DFT results

At the revPBE+D3(BJ) level, LaAgZn (P-6m2, no. 187) (+1% uniaxial strain along [11-20]) shows an average DOS within approximately ±0.2 eV of the Fermi level of 0.592 states/eV per atom, a strain energy Es of 1.060 meV per atom and an applied uniaxial stress (σ > 0 for tension) of 0.962 GPa.
At the optB88-vdW level, TeSe (P63mc, no. 186) shows an average DOS within approximately ±0.2 eV of the Fermi level of 0.382 states/eV per atom and a ⟨vF⟩ of 3.238 10⁵ m/s.
According to PBEsol, Co2CdZnO4 (Cm) (remark: not the ground state) has an average DOS within approximately ±0.2 eV of the Fermi level of 0.536 states/eV per atom, a spin polarisation in the vicinity of the Fermi level of -95.22 % and a largest local spin magnetic moment μ_spin of 2.594 Bohr magnetons.
According to PBEsol, Pt2CuAl (P4/mmm, no. 123) (+3.6% uniaxial strain along [001]) has an average DOS within approximately ±0.2 eV of the Fermi level of 0.220 states/eV per atom, a strain energy Es of 7.809 meV per atom and an applied uniaxial stress (σ > 0 for tension) of 5.387 GPa.
At the r2SCAN level, Ge2Si (I4/mmm, no. 139) (remark: doubtful) shows an average DOS within approximately ±0.2 eV of the Fermi level of 0.407 states/eV per atom.
According to LDA, VMo2CrN4 (P-6m2, no. 187) (+5.4% shear strain between [11-20] and [0001]) has an average DOS within approximately ±0.2 eV of the Fermi level of 0.456 states/eV per atom, a strain energy Es of 22.68 meV per atom and a σ_shear of 15.10 GPa.
At the PBE level, L12 FePt3 (Pm-3m, no. 221) (remark: not the ground state) shows an average DOS within approximately ±0.2 eV of the Fermi level of 1.091 states/eV per atom, a ⟨vF⟩ of 3.248 10⁵ m/s, a spin polarisation in the vicinity of the Fermi level of -35.14 % and a largest local spin magnetic moment μ_spin of 3.167 Bohr magnetons. In the lab, FePt3 (Pm-3m) shows an ordered moment of 3.3 μB (Cu3Au type, for Fe, 0 K, saturation moment).
At the PBE level, ordered Nb0.5Ta0.5C (P4/mmm, no. 123) (on the lattice of VTaC2) shows an average DOS within approximately ±0.2 eV of the Fermi level of 0.311 states/eV per atom and a ⟨vF⟩ of 9.056 10⁵ m/s.
At the r2SCAN level, CoFe (P-6m2) (+6.75% shear strain between [0001] and [11-20]) (remark: not the ground state) shows an average DOS within approximately ±0.2 eV of the Fermi level of 1.126 states/eV per atom, a spin polarisation in the vicinity of the Fermi level of -77.27 % and a largest local spin magnetic moment μ_spin of 2.796 Bohr magnetons. Experimentally, unstrained CoFe (ordered CsCl type, Pm-3m) has an ordered moment of 3.05 μB (for Fe, approximate).
At the PW91 level, PtPdSi2 (P21/m, no. 11) (-1% uniaxial strain along [100]) shows an average DOS within approximately ±0.2 eV of the Fermi level of 0.235 states/eV per atom.
At the r2SCAN level, HfNbN2 (P-3m1) (remark: doubtful) shows an average DOS within approximately ±0.2 eV of the Fermi level of 0.224 states/eV per atom.
At the PBE level, GdHgCd (P63/mmc, no. 194) (remark: doubtful) shows an average DOS within approximately ±0.2 eV of the Fermi level of 0.901 states/eV per atom and a spin polarisation in the vicinity of the Fermi level of -13.23 %.
According to PBE, Ag6InSi (P4/mmm, no. 123) has an average DOS within approximately ±0.2 eV of the Fermi level of 0.272 states/eV per atom.
At the SCAN level, α-molybdenum diboride (+0.75% shear strain between [0001] and [11-20]) shows an average DOS within approximately ±0.2 eV of the Fermi level of 0.472 states/eV per atom, a ⟨vF⟩ of 6.786 10⁵ m/s, a strain energy Es of 0.220 meV per atom and a σ_shear of 1.098 GPa.
At the PBE+SOC level, L10 PtZn (at 3 GPa) shows an average DOS within approximately ±0.2 eV of the Fermi level of 0.226 states/eV per atom and a ⟨vF⟩ of 10.74 10⁵ m/s.
According to LDA, TaWN2 (Pmm2, no. 25) has an average DOS within approximately ±0.2 eV of the Fermi level of 0.401 states/eV per atom and a ⟨vF⟩ of 4.943 10⁵ m/s.
According to PBEsol, Sr2HfMnO6 (P4/mmm, no. 123) (-2.4% biaxial strain in the (001) plane) (remark: not the ground state; doubtful) has an average DOS within approximately ±0.2 eV of the Fermi level of 0.099 states/eV per atom and a spin polarisation in the vicinity of the Fermi level of 90.79 %.
At the PBE+rVV10L level, GaAl2 (I4/mmm, no. 139) shows an average DOS within approximately ±0.2 eV of the Fermi level of 0.412 states/eV per atom.
At the RPBE level, Ba2TaTiO6 (Fm-3m, no. 225) shows an average DOS within approximately ±0.2 eV of the Fermi level of 0.242 states/eV per atom.
At the PBEsol level, niobium phosphide (Pnma, no. 62) shows an average DOS within approximately ±0.2 eV of the Fermi level of 0.386 states/eV per atom.
At the r2SCAN level, TaGe2Sb (R3m, no. 160) (+1% biaxial strain in the (0001) plane) shows an average DOS within approximately ±0.2 eV of the Fermi level of 0.529 states/eV per atom, a ⟨vF⟩ of 3.590 10⁵ m/s, a strain energy Es of 1.614 meV per atom and a half-trace of the in-plane stress tensor (compression negative) of 1.362 GPa.
At the MS2 level, Re3Ir (I4/mmm, no. 139) (+2% biaxial strain in the (001) plane) shows an average DOS within approximately ±0.2 eV of the Fermi level of 0.806 states/eV per atom and a ⟨vF⟩ of 5.367 10⁵ m/s.
At the r2SCAN level, NiAs-type nickel(II) telluride shows an average DOS within approximately ±0.2 eV of the Fermi level of 0.596 states/eV per atom and a ⟨vF⟩ of 4.986 10⁵ m/s.
According to LDA, NbSiC2 (R3m, no. 160) has an average DOS within approximately ±0.2 eV of the Fermi level of 0.460 states/eV per atom, a ⟨vF⟩ of 3.456 10⁵ m/s, an unscreened plasma energy averaged over polarisation directions of 3.858 eV, an in-plane Drude plasma frequency of 3.862 eV, an unscreened plasma frequency along c of 3.849 eV and a direction-averaged resistivity scaling figure of merit (ρ0λ) of 13.63 10⁻¹⁶ Ω m².
At the LAK level, Ag3In2Sn (P4/mmm, no. 123) (+1.5% uniaxial strain along [100]) shows an average DOS within approximately ±0.2 eV of the Fermi level of 0.340 states/eV per atom.
At the PBE level, Mn3IrAl3Sn (P-6m2, no. 187) (-2.4% biaxial strain in the (0001) plane) (remark: doubtful) shows an average DOS within approximately ±0.2 eV of the Fermi level of 0.668 states/eV per atom and a spin polarisation in the vicinity of the Fermi level of -3.54 %.
According to r2SCAN, silicon-II has an average DOS within approximately ±0.2 eV of the Fermi level of 0.332 states/eV per atom and a ⟨vF⟩ of 13.20 10⁵ m/s.
At the r2SCAN level, LiPd3 (Pm-3m, no. 221) (on the lattice of LiAu3) shows an average DOS within approximately ±0.2 eV of the Fermi level of 1.061 states/eV per atom and a ⟨vF⟩ of 3.017 10⁵ m/s.
At the PBEsol level, Fe3Co7 (Amm2) (+2% biaxial strain in the (001) plane, other dimensions held) shows an average DOS within approximately ±0.2 eV of the Fermi level of 1.204 states/eV per atom, a spin polarisation in the vicinity of the Fermi level of -63.23 %, a largest local spin magnetic moment μ_spin of 2.438 Bohr magnetons and a half-trace of the in-plane stress tensor (compression negative) of 8.540 GPa.
At the PBE level, CrMoO6 (Amm2, no. 38) (on the lattice of WMoO6) (remark: doubtful) shows an average DOS within approximately ±0.2 eV of the Fermi level of 0.163 states/eV per atom.
According to PBEsol, nickel(II) sulfide (R3m, no. 160) (on the lattice of NiSe) has an average DOS within approximately ±0.2 eV of the Fermi level of 0.625 states/eV per atom.
According to PBE, ZrVN2 (P3m1, no. 156) (on the lattice of NbVN2) has an average DOS within approximately ±0.2 eV of the Fermi level of 0.750 states/eV per atom, a ⟨vF⟩ of 2.595 10⁵ m/s, an unscreened plasma energy averaged over polarisation directions of 3.723 eV, an in-plane Drude plasma frequency of 3.020 eV, an unscreened plasma frequency along c of 4.832 eV and a direction-averaged resistivity scaling figure of merit (ρ0λ) of 11.15 10⁻¹⁶ Ω m².